First-principles data

| crystal | symmetry | system | functional | result |
|---|---|---|---|---|
| trigonal Sc2S | P-3m1 | +1.2% axial strain in the [1-100] direction | HSE06 | lowest ω_opt(Γ) (< 0 if imaginary) 178.9 cm^-1 |
| tetragonal AgLiIn2Se4 | I-4 | lattice fixed to that of NaLiIn2Se4 | r2SCAN | lowest ω_opt(Γ) (< 0 if imaginary) 43.81 cm^-1 |
| SrCaAg2Au2Si4 | C222 | - | r2SCAN | lowest ω_opt(Γ) (< 0 if imaginary) 59.72 cm^-1 |
| tetragonal CdBe4S4Se | I-4m2 | - | PBEsol | lowest ω_opt(Γ) (< 0 if imaginary) 62.37 cm^-1; average electronic part of the relative permittivity 5.810; zero-frequency electronic refractive index (directional average) 2.410; n_e − n_o 0.056 |
| Tl2S | P-3m1 | on the lattice of Tl2Se | optB86b-vdW | lowest ω_opt(Γ) (< 0 if imaginary) 48.27 cm^-1 |
| Ga2Al3N3P2 | R3m | - | HSE06 | lowest ω_opt(Γ) (< 0 if imaginary) 69.96 cm^-1 |
| rhombohedral calcium zirconate (CaZrO3) | R3c | - | LDA | lowest ω_opt(Γ) (< 0 if imaginary) 186.3 cm^-1 |
| In2Ga2AlAs5 | R3m | - | PET-OMAD-S (machine-learned potential) | lowest ω_opt(Γ) (< 0 if imaginary) 31.94 cm^-1; average lattice thermal conductivity at 300 K 12.86 W/mK; phonon thermal conductivity κ_ph in the plane normal to c at 300 K 14.94 W/mK; directionally averaged lattice thermal conductivity at 300 K without isotope scattering 12.93 W/mK |